{"compound": "monoclinic Ni3 Sn4", "space_group": "C2/m, No. 12", "system": "uniaxial [001] strain of -1.5%, laterally clamped", "measured": "unstrained Ni3 Sn4 (C2/m): band gap 0 eV (metallic, no gap)", "method": "GGA-PBEsol", "calculated band gap [eV]": 0.00}
{"compound": "wurtzite ZnS", "space_group": "P63mc", "system": "-3.6% biaxial strain in the (11-20) plane", "measured": "unstrained ZnS (2H, P63mc): band gap 3.91 eV (2 K, gap at Gamma)", "method": "GW (G0W0@PBE)", "calculated band gap [eV]": 3.33}
{"compound": "trigonal C2 Mo3 N2 Zr1", "space_group": "P-3m1, No. 164", "method": "r²SCAN", "calculated band gap [eV]": 0.00}
{"compound": "hexagonal cesium manganese triiodide", "space_group": "P6_3/mmc, No. 194", "system": "biaxial ε∥ = -2.4%, (0001) plane", "method": "r²SCAN", "calculated band gap [eV]": 2.76}
{"compound": "orthorhombic ordered K0.75Li0.25Ge", "space_group": "Pnma, No. 62", "method": "PBE+D3(BJ)", "calculated band gap [eV]": 1.12}
{"compound": "monoclinic Pb3 Si3 Sn2", "space_group": "Pm, No. 6", "method": "r2SCAN+rVV10", "calculated band gap [eV]": 0.00}
{"compound": "orthorhombic ordered Si0.1Ge0.9", "space_group": "Imm2, No. 44", "system": "biaxial ε∥ = -0.5%, (100) plane", "method": "RPBE", "calculated band gap [eV]": 0.43}
{"compound": "tetragonal Fe6 Ga1 Sn1", "space_group": "P4/mmm, No. 123", "system": "pressure: 10 GPa", "method": "GGA-PBEsol", "calculated band gap [eV]": 0.00}